With r2SCAN+rVV10, we obtain for Hf substituting for Y (site 2 of 2) in YHBrI (space group P-6m2) (1 in 8) a net magnetic moment of the simulation cell (spin only) of 1 μ_B and a largest on-site spin moment of 0.289 μ_B.
With r2SCAN+rVV10, we obtain for a neutral Mg vacancy (5-fold site) in Mg3BN3 (space group P4/mmm) (56-atom cell) a net magnetic moment of the simulation cell (spin only) of 2 μ_B and a largest on-site spin moment of 0.393 μ_B.